{"formula": "Ir(111)-(2×2)-O (θ = 1/4, fcc sites)", "case": "surface Ir atom (bonded to 9 Ir, and to I of the adsorbate; 1.2 Å below the adsorbate-free surface's top heavy atom; one of 3 alike) beside intact adsorbed TiI4, at a coverage of 0.98/nm²", "xc": "RPBE ΔSCF on r2SCAN+rVV10 geometries", "remark": "its lab check passed, but had no case like this; at best metastable, as a reacted form is lower; a bond of the surface opens", "core-level Ir 4f7/2 binding energy (from the Fermi level, calibrated to one measured line) [eV]": 60.28, "core-level Ir 4f7/2 binding-energy shift (relative to the substrate's own line) [eV]": -0.53}